DFT results

H-decorated V_N near the interface between Al₂O₃ and GaN(0001), 4.1 Å into the GaN from interface 1, the Ga face, (0001), of GaN against Al2O3 / r²SCAN (remark: one site in one model; shallow levels aren't counted; the passivant doesn't stay bonded at the defect) / stable charge with the Fermi level at the VBM of GaN 2 e / stable charge with the Fermi level at the CBM of GaN 0.00 e
interstitial O near the interface of SiO2 on the polar faces of GaN, 0.2 Å into the GaN from interface 1, the Ga face, (0001), of GaN against SiO2, bonded to 4 Ga at charge +2, bonded to 3 Ga at charge -2 / TASK (remark: one site in one model; shallow levels aren't counted; includes a wider rearrangement of the stack; the defect moves or rebonds away from this site; its depth differs with its charge) / stable charge with the Fermi level at the VBM of GaN 2 e / stable charge with the Fermi level at the CBM of GaN -2 e